Calculated properties

r2SCAN+rVV10 predicts that R-3m Bi(01-12) deposited on C2/m CuNbO3(110) (remark: this method failed a lab check: work of separation) has a work of separation of 0.49 J/m².
r2SCAN+rVV10 gives Fm-3m ErAs(100) deposited on R-3m CaCN2(01-12) (remark: this method failed a lab check: work of separation) a work of separation of 0.68 J/m².